Within r²SCAN+rVV10, a neutral N atom on Si's site in clean Si(001)-(2×1) whose top two atomic layers are Ge (2.36 nm² simulation cell) (remark: this method missed its lab check; includes a rearrangement of the surface; the dopant has lost some of that site's bonds) is found to have a segregation energy to the 3rd atomic layer from the 9th, between the dimer rows (negative = energetically favored) of 0.07 eV.